Calculated properties

rev-vdW-DF2 run on reaction Ir(MeCp)(cod)* → Ir(cyclo[CCH2CH2CHCHCH2CH2CH])(MeCp)* + H* on Ir(211) precovered with 1.1 (MeCp) per nm², 1.82 nm² cell, cod: 1,5-cyclooctadiene finished: C–H distance in the transition state, breaking bond = 1.43 Å, magnitude of the TS imaginary frequency with the slab atoms held fixed = 812 cm⁻¹, net adsorbate charge at the transition state from Bader analysis = -0.36 e, zero-point vibrational energy correction to the forward reaction barrier = -0.15 eV
rev-vdW-DF2 run on surface reaction CH4* → CH3* + H* over Al-terminated Al3Ti(110) with a preadsorbed CH3 density of 8.6 per nm², in-plane cell area 1.4 nm² (remark: the layer has a lower arrangement that the search missed; the surface itself rearranges; counts from the reactant's rearranged layer; the top may be too high, as its layer is in a higher form than the reactant's; the layer is metastable) finished: C–H distance in the transition state, breaking bond = 1.56 Å, magnitude of the TS imaginary frequency with the slab atoms held fixed = 1370 cm⁻¹, zero-point vibrational energy correction to the forward reaction barrier = -0.11 eV